Relaxed structures from a DFT study of one impact of a neutral 25 eV Ne atom on a rearranged form of amorphous Si3N4 with NH2 and NH; incident along the normal, aimed at a point 0.1 Å from the highest Si atom, on a line that passes 0.60 Å from H 0.7 Å above the top and 0.66 Å from N at the top

They can include metastable forms, forms that only their symmetry keeps from distorting, and reference structures, such as a clean host or a free molecule. Many lattices were held, and may come from another functional. Learned potentials proposed many of the starting structures, and made any amorphous part.

A slab after an impact (55 H, 92 N and 62 Si atoms, net moment 1 μB), relaxed in r2SCAN with the first 54 atoms held:
209
Lattice="-10.1355 10.8538 0 -11.3213 -10.8538 0 0 0 24.2" pbc="T T F"
H -9.133 -6.306 2
H -8.54 4.547 2
H -11.556 -6.593 2.169
H -15.703 2.331 2.18
H -4.975 2.331 2.18
H -10.963 4.261 2.169
H -18.052 -3.519 2.398
H -7.324 -3.519 2.398
H -15.069 -2.802 2.417
H -4.34 -2.802 2.417
H -17.973 2.948 2.589
H -7.245 2.948 2.589
H -15.792 -0.397 2.727
H -5.063 -0.397 2.727
H -16.229 4.859 2.786
H -5.5 4.859 2.786
Si -10.314 -6.276 2.898
Si -9.721 4.578 2.898
H -9.366 -2.286 3.009
H -8.773 8.568 3.009
H -11.715 -9.051 3.179
H -11.122 1.802 3.179
N -7.587 -3.935 3.282
N -6.995 6.919 3.282
N -13.239 -4.598 3.483
H -19.083 -0.472 3.474
H -8.355 -0.472 3.474
Si -16.265 1.868 3.478
Si -5.536 1.868 3.478
N -17.746 2.662 3.536
N -7.018 2.662 3.536
N -12.646 6.255 3.483
H -10.863 -1.938 3.608
N -15.983 0.144 3.553
N -5.254 0.144 3.553
H -12.725 0.884 3.606
H -1.996 0.884 3.606
H -10.27 8.916 3.608
N -10.362 -4.662 3.706
Si -14.621 -3.364 3.714
Si -3.893 -3.364 3.714
N -9.769 6.191 3.706
N -13.318 0.096 3.828
N -2.59 0.096 3.828
Si -6.53 -5.104 3.882
Si -9.091 -3.468 3.867
Si -5.938 5.75 3.882
Si -8.498 7.385 3.867
N -11.715 -2.3 4.019
N -11.122 8.554 4.019
N -10.128 -7.307 4.276
N -9.535 3.546 4.276
N -18.792 -0.411 4.433
N -8.064 -0.411 4.433
Si -11.82 -3.996 4.267
Si -11.227 6.856 4.271
Si -11.444 -8.449 4.535
N -15.876 -4.254 4.547
N -5.147 -4.255 4.535
Si -10.854 2.406 4.546
Si -14.774 0.466 4.663
Si -4.04 0.467 4.661
N -12.933 -7.526 4.812
Si -8.441 -7.425 4.782
Si -13.319 -5.817 4.843
N -14.245 -2.108 4.793
N -3.506 -2.109 4.791
Si -12.764 -1.193 4.81
Si -2.027 -1.186 4.815
N -15.099 2.164 4.781
N -4.348 2.164 4.799
N -12.354 3.319 4.803
Si -7.846 3.43 4.786
Si -12.725 5.033 4.832
N -7.462 -5.991 5.086
N -6.865 4.862 5.091
N -10.839 -9.765 5.591
N -8.93 -3.019 5.558
Si -18.557 -1.61 5.631
Si -7.817 -1.606 5.628
Si -19.25 0.778 5.62
Si -8.522 0.771 5.648
N -10.253 1.105 5.649
N -8.334 7.815 5.561
N -12.238 -4.83 5.74
Si -13.909 3.027 5.667
Si -3.137 3.013 5.704
N -11.645 6.005 5.738
N -14.699 -6.122 5.9
N -14.113 4.737 5.879
N -17.023 -2.188 6.025
N -6.287 -2.204 5.981
N -18.433 2.252 6.009
N -7.703 2.251 6.01
Si -15.358 -1.838 6.081
Si -4.627 -1.841 6.071
Si -15.545 -4.633 6.236
Si -14.948 6.223 6.221
N -15.032 -0.138 6.297
N -4.294 -0.142 6.293
N -12.449 -0.481 6.41
N -1.701 -0.451 6.409
Si -7.342 -5.789 6.804
N -18.752 -0.344 6.817
N -7.987 -0.35 6.833
Si -6.751 5.054 6.817
Si -0.187 0.144 6.969
Si -10.965 0.154 6.995
Si -9.311 -3.819 7.117
N -14.887 -3.189 7.104
N -4.164 -3.198 7.083
N -2.594 2.118 7.113
N -13.441 2.15 7.086
Si -8.731 6.982 7.114
N -16.964 -4.591 7.249
N -6.226 -4.597 7.235
N -8.949 -5.537 7.333
Si -13.693 0.395 7.267
Si -2.958 0.378 7.268
N -8.373 5.254 7.333
Si -12.027 -5.123 7.401
Si -11.451 5.706 7.404
H -5.379 1.044 7.547
N -16.783 3.711 7.534
N -6.042 3.704 7.535
Si -17.333 -2.925 7.617
Si -6.576 -2.934 7.584
H -16.173 1.008 7.594
Si -17.859 2.435 7.641
Si -7.104 2.412 7.632
N -11.502 -6.765 7.725
N -10.957 4.06 7.748
N -9.769 9.585 7.75
N -10.9 -3.865 7.781
N -10.311 6.93 7.787
N -10.34 -1.175 7.85
Si -12.539 -8.156 8.135
N -8.226 -2.879 8.136
Si -12.125 2.775 8.128
N -7.663 7.938 8.141
N -11.506 -9.553 8.289
Si -17.864 -0.212 8.299
Si -7.011 -0.247 8.275
N -16.915 1.176 8.291
N -6.115 1.174 8.255
N -11.287 1.293 8.285
H -16.194 3.905 8.336
H -5.429 3.879 8.323
Si -9.889 -6.617 8.393
Si -9.322 4.144 8.405
N -13.377 -4.938 8.468
N -12.811 5.917 8.451
N -9.112 -8.155 8.632
Si -14.078 -3.411 8.611
Si -11.24 -2.419 8.631
N -6.067 -1.636 8.597
N -8.499 2.611 8.638
Si -13.498 7.451 8.598
Si -10.684 8.394 8.574
N -16.915 -1.602 8.672
H -5.096 -1.387 8.726
H -15.948 -1.315 8.783
N -12.278 8.627 8.784
N -12.85 -2.234 8.86
Si -19.878 -1.585 8.935
N -14.126 0.064 8.944
N -3.333 0.073 8.944
H -13.609 -5.772 9.02
Si -9.079 -1.541 8.977
H -13.05 5.102 9.032
Si -10.059 -9.479 9.322
H -14.775 0.773 9.291
H -3.958 0.792 9.31
N -19.182 -0.076 9.411
N -8.197 -0.165 9.506
N -13.296 -7.659 9.61
N -10.682 1.223 9.582
N -12.884 3.292 9.593
Si -8.986 1.372 9.793
Si -13.796 -1.32 9.949
Si -3.011 -1.314 9.934
N -10.113 -6.058 10.024
N -14.832 -2.753 10.037
N -10.222 -2.259 10.04
H -2.619 2.523 10.021
H -13.596 2.673 9.97
N -9.491 4.711 10.032
N -9.695 8.582 10.002
H -10.621 -5.184 10.131
N -4.058 -2.728 10.05
H -9.923 5.624 10.144
H -11.242 0.681 10.237
H -12.644 -7.353 10.331
H -15.8 -2.788 10.331
H -12.208 3.507 10.326
H -5.02 -2.755 10.363
H -9.265 -6.018 10.586
H -8.635 4.675 10.582
H -9.989 -3.023 10.665
H -9.487 7.847 10.666
N -10.536 -9.154 10.939
H -10.591 -8.168 11.185
N -8.636 1.759 11.411
N -2.525 -0.758 11.453
H -1.837 -0.012 11.496
H -20.118 1.204 11.632
H -9.123 2.495 11.906
H -8.233 1.062 12.024
H -2.386 -1.428 12.199

A slab after an impact (55 H, 92 N and 62 Si atoms, net moment 1 μB), relaxed in r2SCAN with the first 54 atoms held:
209
Lattice="-10.1355 10.8538 0 -11.3213 -10.8538 0 0 0 24.2" pbc="T T F"
H -9.133 -6.306 2
H -8.54 4.547 2
H -11.556 -6.593 2.169
H -15.703 2.331 2.18
H -4.975 2.331 2.18
H -10.963 4.261 2.169
H -18.052 -3.519 2.398
H -7.324 -3.519 2.398
H -15.069 -2.802 2.417
H -4.34 -2.802 2.417
H -17.973 2.948 2.589
H -7.245 2.948 2.589
H -15.792 -0.397 2.727
H -5.063 -0.397 2.727
H -16.229 4.859 2.786
H -5.5 4.859 2.786
Si -10.314 -6.276 2.898
Si -9.721 4.578 2.898
H -9.366 -2.286 3.009
H -8.773 8.568 3.009
H -11.715 -9.051 3.179
H -11.122 1.802 3.179
N -7.587 -3.935 3.282
N -6.995 6.919 3.282
N -13.239 -4.598 3.483
H -19.083 -0.472 3.474
H -8.355 -0.472 3.474
Si -16.265 1.868 3.478
Si -5.536 1.868 3.478
N -17.746 2.662 3.536
N -7.018 2.662 3.536
N -12.646 6.255 3.483
H -10.863 -1.938 3.608
N -15.983 0.144 3.553
N -5.254 0.144 3.553
H -12.725 0.884 3.606
H -1.996 0.884 3.606
H -10.27 8.916 3.608
N -10.362 -4.662 3.706
Si -14.621 -3.364 3.714
Si -3.893 -3.364 3.714
N -9.769 6.191 3.706
N -13.318 0.096 3.828
N -2.59 0.096 3.828
Si -6.53 -5.104 3.882
Si -9.091 -3.468 3.867
Si -5.938 5.75 3.882
Si -8.498 7.385 3.867
N -11.715 -2.3 4.019
N -11.122 8.554 4.019
N -10.128 -7.307 4.276
N -9.535 3.546 4.276
N -18.792 -0.411 4.433
N -8.064 -0.411 4.433
Si -11.82 -3.997 4.269
Si -11.227 6.855 4.271
Si -11.44 -8.451 4.533
N -15.874 -4.259 4.545
N -5.147 -4.263 4.529
Si -10.85 2.404 4.542
Si -14.775 0.46 4.665
Si -4.041 0.46 4.664
N -12.93 -7.531 4.809
Si -8.442 -7.426 4.782
Si -13.315 -5.822 4.842
N -14.253 -2.106 4.799
N -3.518 -2.101 4.795
Si -12.768 -1.194 4.812
Si -2.033 -1.187 4.815
N -15.097 2.159 4.783
N -4.347 2.16 4.8
N -12.35 3.312 4.797
Si -7.847 3.433 4.783
Si -12.723 5.026 4.827
N -7.462 -5.993 5.081
N -6.867 4.865 5.089
N -10.829 -9.761 5.59
N -8.927 -3.018 5.559
Si -18.549 -1.614 5.626
Si -7.807 -1.608 5.617
Si -19.24 0.775 5.624
Si -8.51 0.773 5.645
N -10.241 1.106 5.643
N -8.331 7.811 5.558
N -12.233 -4.84 5.742
Si -13.901 3.019 5.664
Si -3.134 3.01 5.703
N -11.636 5.988 5.733
N -14.694 -6.124 5.899
N -14.109 4.726 5.875
N -17.022 -2.204 6.023
N -6.285 -2.215 5.98
N -18.429 2.252 6.011
N -7.699 2.256 6.008
Si -15.358 -1.839 6.11
Si -4.619 -1.845 6.116
Si -15.541 -4.637 6.233
Si -14.94 6.211 6.208
N -15.029 -0.137 6.304
N -4.288 -0.14 6.299
N -12.445 -0.475 6.41
N -1.702 -0.435 6.402
Si -7.34 -5.789 6.795
N -18.721 -0.347 6.817
N -7.957 -0.35 6.825
Si -6.748 5.056 6.812
N -4.116 -3.246 7.05
Si -10.956 0.158 6.982
Si -0.187 0.155 6.958
Si -9.318 -3.829 7.109
N -14.86 -3.212 7.093
N -13.426 2.149 7.087
N -2.591 2.126 7.119
Si -8.741 6.972 7.104
N -6.22 -4.602 7.229
N -8.949 -5.542 7.318
N -16.958 -4.593 7.251
Si -13.691 0.396 7.272
Si -2.957 0.385 7.275
N -8.372 5.247 7.335
Si -12.024 -5.127 7.406
Si -11.445 5.693 7.4
N -16.779 3.716 7.529
N -6.024 3.709 7.517
Si -6.602 -2.95 7.561
Si -17.353 -2.938 7.608
H -16.146 1.032 7.635
H -5.334 1.08 7.578
Si -17.854 2.441 7.642
Si -7.087 2.421 7.625
N -11.496 -6.765 7.748
N -10.945 4.05 7.749
N -9.762 9.586 7.713
N -10.905 -3.858 7.772
N -10.319 -1.174 7.824
N -10.32 6.934 7.772
Si -12.535 -8.162 8.148
N -8.234 -2.907 8.144
Si -12.108 2.765 8.131
N -7.679 7.915 8.138
Si -6.956 -0.244 8.239
N -11.494 -9.556 8.29
Si -17.83 -0.207 8.295
N -16.909 1.197 8.31
N -6.097 1.195 8.259
N -11.254 1.292 8.281
H -16.174 3.906 8.319
H -5.422 3.891 8.313
Si -9.878 -6.609 8.395
N -5.963 -1.619 8.449
Si -9.313 4.134 8.408
N -13.364 -4.943 8.488
N -12.787 5.903 8.471
Si -10.698 8.41 8.538
N -9.105 -8.148 8.634
Si -14.067 -3.416 8.603
Si -11.239 -2.403 8.61
N -16.877 -1.593 8.589
N -8.474 2.611 8.642
Si -13.49 7.43 8.576
N -12.301 8.646 8.73
N -12.854 -2.214 8.83
Si -19.876 -1.582 8.903
H -13.584 -5.777 9.047
Si -9.061 -1.539 8.954
N -14.092 0.093 8.963
N -3.298 0.107 8.962
H -13.028 5.085 9.045
Si -10.044 -9.474 9.318
H -14.765 0.782 9.301
H -3.928 0.822 9.328
H -5.552 -1.722 9.369
H -16.225 -1.624 9.36
N -19.169 -0.08 9.397
N -8.134 -0.19 9.494
N -13.295 -7.672 9.625
N -10.638 1.201 9.571
N -12.87 3.27 9.601
Si -8.941 1.353 9.784
Si -13.778 -1.303 9.94
Si -3.018 -1.309 9.908
H -13.59 2.643 9.949
N -10.053 -6.014 10.02
N -4.035 -2.751 10.045
N -14.807 -2.749 10.044
N -10.224 -2.229 10.022
H -2.646 2.512 9.991
N -9.498 4.706 10.033
N -9.715 8.605 9.973
H -10.631 -5.184 10.126
H -10 5.584 10.136
H -11.192 0.643 10.219
H -12.199 3.45 10.348
H -12.624 -7.471 10.368
H -9.177 -5.866 10.516
H -15.624 -2.984 10.591
H -4.827 -2.993 10.626
H -8.639 4.751 10.576
H -9.509 7.851 10.618
H -10.008 -2.986 10.662
N -10.524 -9.087 10.919
H -10.345 -8.126 11.207
N -2.549 -0.786 11.448
N -8.599 1.731 11.406
H -1.893 -0.013 11.505
H -10.237 -9.741 11.638
H -9.055 2.496 11.883
H -8.211 1.039 12.03
H -2.364 -1.474 12.169

A slab after an impact (55 H, 92 N and 62 Si atoms, net moment 1 μB), relaxed in PBEsol with the first 54 atoms held:
209
Lattice="-10.1355 10.8538 0 -11.3213 -10.8538 0 0 0 24.2" pbc="T T F"
H -9.133 -6.306 2
H -8.54 4.547 2
H -11.556 -6.593 2.169
H -15.703 2.331 2.18
H -4.975 2.331 2.18
H -10.963 4.261 2.169
H -18.052 -3.519 2.398
H -7.324 -3.519 2.398
H -15.069 -2.802 2.417
H -4.34 -2.802 2.417
H -17.973 2.948 2.589
H -7.245 2.948 2.589
H -15.792 -0.397 2.727
H -5.063 -0.397 2.727
H -16.229 4.859 2.786
H -5.5 4.859 2.786
Si -10.314 -6.276 2.898
Si -9.721 4.578 2.898
H -9.366 -2.286 3.009
H -8.773 8.568 3.009
H -11.715 -9.051 3.179
H -11.122 1.802 3.179
N -7.587 -3.935 3.282
N -6.995 6.919 3.282
N -13.239 -4.598 3.483
H -19.083 -0.472 3.474
H -8.355 -0.472 3.474
Si -16.265 1.868 3.478
Si -5.536 1.868 3.478
N -17.746 2.662 3.536
N -7.018 2.662 3.536
N -12.646 6.255 3.483
H -10.863 -1.938 3.608
N -15.983 0.144 3.553
N -5.254 0.144 3.553
H -12.725 0.884 3.606
H -1.996 0.884 3.606
H -10.27 8.916 3.608
N -10.362 -4.662 3.706
Si -14.621 -3.364 3.714
Si -3.893 -3.364 3.714
N -9.769 6.191 3.706
N -13.318 0.096 3.828
N -2.59 0.096 3.828
Si -6.53 -5.104 3.882
Si -9.091 -3.468 3.867
Si -5.938 5.75 3.882
Si -8.498 7.385 3.867
N -11.715 -2.3 4.019
N -11.122 8.554 4.019
N -10.128 -7.307 4.276
N -9.535 3.546 4.276
N -18.792 -0.411 4.433
N -8.064 -0.411 4.433
Si -11.82 -3.994 4.284
Si -11.227 6.858 4.285
Si -11.446 -8.451 4.546
N -5.147 -4.25 4.546
N -15.87 -4.264 4.551
Si -10.862 2.41 4.553
Si -14.776 0.452 4.683
Si -4.041 0.459 4.676
N -12.936 -7.532 4.82
Si -8.442 -7.419 4.789
Si -13.327 -5.817 4.85
N -14.263 -2.097 4.81
N -3.515 -2.096 4.798
Si -12.768 -1.192 4.824
Si -2.024 -1.184 4.829
N -15.109 2.161 4.792
N -4.356 2.163 4.811
N -12.363 3.319 4.805
Si -7.849 3.435 4.792
Si -12.735 5.037 4.839
N -7.468 -5.98 5.09
N -6.869 4.869 5.095
N -10.839 -9.767 5.602
N -8.942 -3.025 5.571
Si -18.564 -1.622 5.637
Si -7.833 -1.61 5.642
Si -19.241 0.779 5.63
Si -8.525 0.775 5.65
N -8.35 7.807 5.569
N -10.26 1.111 5.653
Si -13.917 3.022 5.678
Si -3.139 3.003 5.719
N -12.245 -4.83 5.762
N -11.652 6.014 5.756
N -14.7 -6.131 5.922
N -14.12 4.736 5.896
N -17.029 -2.22 6.012
N -6.294 -2.209 5.988
N -18.419 2.254 6.018
N -7.698 2.252 6.019
Si -15.366 -1.834 6.133
Si -4.633 -1.837 6.09
Si -15.545 -4.641 6.247
Si -14.946 6.228 6.24
N -15.046 -0.125 6.337
N -4.309 -0.131 6.322
N -12.452 -0.488 6.428
N -1.702 -0.468 6.435
Si -7.343 -5.786 6.812
N -18.733 -0.351 6.835
Si -6.756 5.039 6.826
N -8.007 -0.349 6.854
Si -0.177 0.142 6.984
Si -10.962 0.158 7
Si -9.317 -3.814 7.138
N -14.881 -3.212 7.123
N -4.164 -3.189 7.111
N -2.594 2.11 7.135
N -13.446 2.152 7.101
Si -8.747 6.968 7.121
N -8.954 -5.538 7.35
N -16.957 -4.616 7.276
N -6.22 -4.601 7.266
Si -13.686 0.397 7.306
Si -2.957 0.37 7.3
N -8.387 5.233 7.341
Si -12.04 -5.134 7.432
Si -11.471 5.701 7.428
H -5.385 0.986 7.494
N -16.753 3.717 7.534
N -6.025 3.691 7.545
Si -17.336 -2.95 7.61
Si -6.565 -2.933 7.603
H -16.139 0.981 7.56
Si -7.097 2.399 7.648
Si -17.833 2.437 7.651
N -11.504 -6.779 7.753
N -10.91 -3.873 7.814
N -10.965 4.049 7.751
N -10.323 6.919 7.821
N -9.747 9.575 7.753
N -10.337 -1.181 7.852
Si -12.133 2.776 8.139
Si -12.541 -8.17 8.161
N -8.222 -2.88 8.167
N -7.663 7.901 8.153
N -11.499 -9.568 8.321
Si -7.016 -0.254 8.298
Si -17.81 -0.209 8.309
N -16.862 1.187 8.297
N -6.088 1.157 8.256
N -11.296 1.284 8.308
H -16.159 3.924 8.342
H -5.423 3.889 8.35
Si -9.883 -6.62 8.414
Si -9.331 4.133 8.421
N -13.385 -4.965 8.524
N -12.834 5.9 8.482
N -9.09 -8.157 8.649
Si -14.091 -3.43 8.642
Si -11.262 -2.41 8.642
N -16.857 -1.602 8.592
N -6.053 -1.639 8.628
Si -13.505 7.448 8.639
Si -10.672 8.399 8.61
H -5.066 -1.365 8.714
N -8.497 2.6 8.663
N -12.887 -2.207 8.844
N -12.276 8.63 8.839
Si -19.837 -1.588 8.934
Si -9.084 -1.541 9.004
N -14.117 0.109 9.001
N -3.366 0.076 8.977
H -13.583 -5.829 9.084
H -13.071 5.051 9.054
Si -10.034 -9.481 9.344
H -16.163 -1.675 9.348
H -14.841 0.784 9.307
H -4.068 0.769 9.294
N -19.136 -0.075 9.44
N -13.32 -7.659 9.635
N -8.186 -0.173 9.558
N -10.699 1.203 9.595
N -12.898 3.31 9.606
Si -8.996 1.366 9.823
Si -13.79 -1.29 9.98
Si -3.035 -1.309 9.98
H -2.725 2.54 9.957
H -13.64 2.69 9.957
N -9.664 8.598 10.028
N -10.101 -6.061 10.055
H -10.693 -5.224 10.146
N -14.838 -2.735 10.08
N -4.079 -2.732 10.094
N -10.257 -2.238 10.066
N -9.535 4.694 10.053
H -10.06 5.574 10.145
H -11.248 0.628 10.25
H -12.648 -7.527 10.408
H -5.069 -2.734 10.359
H -12.213 3.481 10.359
H -9.225 -5.902 10.571
H -8.674 4.747 10.612
H -15.609 -2.997 10.699
H -10.05 -2.991 10.728
H -9.449 7.841 10.684
N -10.533 -9.07 10.944
H -10.412 -8.063 11.145
N -8.67 1.771 11.447
N -2.581 -0.729 11.508
H -1.9 0.039 11.548
H -10.106 -9.64 11.682
H -9.165 2.541 11.903
H -8.31 1.069 12.095
H -2.443 -1.396 12.271

A slab after an impact (55 H, 92 N and 62 Si atoms, net moment 1 μB), relaxed in PBEsol with the first 54 atoms held:
209
Lattice="-10.1355 10.8538 0 -11.3213 -10.8538 0 0 0 24.2" pbc="T T F"
H -9.133 -6.306 2
H -8.54 4.547 2
H -11.556 -6.593 2.169
H -15.703 2.331 2.18
H -4.975 2.331 2.18
H -10.963 4.261 2.169
H -18.052 -3.519 2.398
H -7.324 -3.519 2.398
H -15.069 -2.802 2.417
H -4.34 -2.802 2.417
H -17.973 2.948 2.589
H -7.245 2.948 2.589
H -15.792 -0.397 2.727
H -5.063 -0.397 2.727
H -16.229 4.859 2.786
H -5.5 4.859 2.786
Si -10.314 -6.276 2.898
Si -9.721 4.578 2.898
H -9.366 -2.286 3.009
H -8.773 8.568 3.009
H -11.715 -9.051 3.179
H -11.122 1.802 3.179
N -7.587 -3.935 3.282
N -6.995 6.919 3.282
N -13.239 -4.598 3.483
H -19.083 -0.472 3.474
H -8.355 -0.472 3.474
Si -16.265 1.868 3.478
Si -5.536 1.868 3.478
N -17.746 2.662 3.536
N -7.018 2.662 3.536
N -12.646 6.255 3.483
H -10.863 -1.938 3.608
N -15.983 0.144 3.553
N -5.254 0.144 3.553
H -12.725 0.884 3.606
H -1.996 0.884 3.606
H -10.27 8.916 3.608
N -10.362 -4.662 3.706
Si -14.621 -3.364 3.714
Si -3.893 -3.364 3.714
N -9.769 6.191 3.706
N -13.318 0.096 3.828
N -2.59 0.096 3.828
Si -6.53 -5.104 3.882
Si -9.091 -3.468 3.867
Si -5.938 5.75 3.882
Si -8.498 7.385 3.867
N -11.715 -2.3 4.019
N -11.122 8.554 4.019
N -10.128 -7.307 4.276
N -9.535 3.546 4.276
N -18.792 -0.411 4.433
N -8.064 -0.411 4.433
Si -11.82 -3.995 4.284
Si -11.227 6.858 4.288
Si -11.452 -8.446 4.543
N -5.139 -4.271 4.536
N -15.876 -4.249 4.557
Si -10.855 2.403 4.555
Si -14.775 0.455 4.679
Si -4.042 0.45 4.679
N -12.941 -7.527 4.82
Si -8.444 -7.421 4.788
N -14.254 -2.098 4.801
N -3.533 -2.09 4.808
Si -12.762 -1.192 4.822
Si -2.035 -1.187 4.83
N -15.105 2.16 4.793
N -4.359 2.16 4.811
N -12.356 3.307 4.808
Si -7.847 3.437 4.791
Si -12.729 5.028 4.836
Si -13.33 -5.813 4.851
N -7.465 -5.986 5.089
N -6.874 4.875 5.097
N -10.848 -9.761 5.597
N -8.943 -3.027 5.571
Si -18.572 -1.616 5.644
Si -7.82 -1.618 5.626
Si -19.255 0.782 5.623
N -8.343 7.806 5.574
Si -8.513 0.774 5.652
N -10.251 1.102 5.658
Si -13.906 3.011 5.68
Si -3.147 3.006 5.717
N -12.248 -4.825 5.763
N -11.64 5.994 5.755
N -14.71 -6.124 5.914
N -14.109 4.72 5.899
N -17.028 -2.191 6.033
N -6.292 -2.243 5.957
N -18.424 2.25 6.015
N -7.693 2.256 6.02
Si -15.361 -1.835 6.104
Si -4.632 -1.838 6.147
Si -14.936 6.209 6.224
Si -15.545 -4.63 6.255
N -15.043 -0.128 6.33
N -4.307 -0.126 6.328
N -12.445 -0.506 6.433
N -1.707 -0.457 6.431
Si -7.337 -5.805 6.81
N -7.967 -0.355 6.843
N -18.777 -0.346 6.837
Si -6.755 5.056 6.827
Si -10.953 0.143 7.002
Si -0.184 0.147 6.98
Si -9.322 -3.833 7.131
N -14.89 -3.184 7.135
N -4.115 -3.245 7.077
N -13.43 2.138 7.106
N -2.601 2.121 7.136
Si -8.739 6.986 7.136
N -8.952 -5.554 7.338
N -16.961 -4.594 7.278
N -6.208 -4.623 7.26
Si -13.682 0.383 7.302
Si -2.959 0.377 7.308
Si -12.044 -5.132 7.433
N -8.378 5.249 7.363
Si -11.459 5.688 7.429
H -16.175 0.936 7.533
H -5.338 1.03 7.502
N -16.755 3.696 7.539
N -6.011 3.71 7.533
Si -6.594 -2.963 7.558
Si -17.321 -2.925 7.635
Si -17.842 2.419 7.649
Si -7.076 2.413 7.641
N -11.506 -6.776 7.756
N -10.907 -3.878 7.821
N -10.307 -1.19 7.849
N -10.95 4.037 7.767
N -10.325 6.923 7.816
N -9.772 9.575 7.759
Si -12.117 2.757 8.149
Si -12.55 -8.163 8.162
N -8.22 -2.916 8.165
N -7.659 7.934 8.172
N -11.51 -9.563 8.316
Si -17.871 -0.22 8.322
Si -6.944 -0.249 8.254
N -16.883 1.152 8.284
N -6.057 1.187 8.252
N -11.284 1.263 8.318
H -16.161 3.905 8.347
H -5.404 3.907 8.335
Si -9.883 -6.624 8.41
N -5.935 -1.622 8.425
Si -9.315 4.13 8.432
N -13.408 -4.969 8.495
N -12.805 5.885 8.512
N -9.095 -8.164 8.649
Si -13.509 7.421 8.621
Si -10.71 8.4 8.592
Si -14.084 -3.422 8.654
Si -11.226 -2.416 8.667
N -16.907 -1.607 8.703
N -8.469 2.6 8.666
H -15.924 -1.304 8.794
N -12.319 8.646 8.793
N -12.847 -2.237 8.911
Si -19.884 -1.589 8.958
Si -9.036 -1.543 8.983
N -14.157 0.056 8.977
N -3.328 0.118 9
H -13.578 -5.816 9.09
H -13.031 5.036 9.087
Si -10.059 -9.472 9.346
H -5.4 -1.752 9.298
H -14.879 0.735 9.28
H -4.043 0.8 9.307
N -8.103 -0.192 9.536
N -19.183 -0.076 9.456
N -13.325 -7.655 9.638
N -10.654 1.173 9.588
N -12.879 3.28 9.623
Si -8.953 1.339 9.812
H -2.752 2.559 9.935
Si -13.81 -1.323 10
Si -3.042 -1.293 9.962
H -13.639 2.671 9.951
N -9.721 8.586 10.031
N -10.081 -6.056 10.051
N -14.853 -2.763 10.08
N -4.081 -2.734 10.084
N -10.196 -2.229 10.066
N -9.519 4.696 10.065
H -10.689 -5.232 10.151
H -10.113 5.532 10.151
H -15.849 -2.762 10.319
H -11.199 0.625 10.269
H -12.653 -7.576 10.419
H -12.196 3.409 10.385
H -9.199 -5.875 10.55
H -8.64 4.861 10.574
H -9.982 -2.972 10.738
H -4.874 -2.985 10.68
H -9.509 7.814 10.671
N -10.559 -9.026 10.936
H -10.38 -8.027 11.132
N -2.593 -0.763 11.51
N -8.738 1.676 11.47
H -1.947 0.033 11.57
H -10.197 -9.618 11.69
H -8.99 2.601 11.827
H -7.978 1.235 11.991
H -2.415 -1.448 12.249
